Formula, Functional, Density of states N(E) averaged over approximately EF ± 0.4 eV [states/eV per atom]
body-centered tetragonal In, TM, 0.427